Simulation summary

[DFT-PBEsol] MgYCu2 (space group P63/mmc): elastic constant C33 = 128.3 GPa, elastic constant C44 = 35.96 GPa, Poisson's ratio (Hill average) = 0.315, longitudinal speed of sound in a polycrystal = 4.700 km/s, transverse speed of sound in a polycrystal = 2.440 km/s, elastic Debye temperature = 309.8 K